Mn2AgZn9 in P4/mmm, (112) surface; r2SCAN meta-GGA; surface energy: 1.06 J m-2
half-Heusler ThNiSn, (210) surface, no spin; r²SCAN+rVV10; surface energy: 1.71 J m-2
hexagonal ZrCuGa in P63/mmc, (10-12) surface; r2SCAN meta-GGA; surface energy: 1.55 J m-2
cubic yttrium sesquicarbide in I-43d, (110) surface; r2SCAN meta-GGA; surface energy: 1.10 J m-2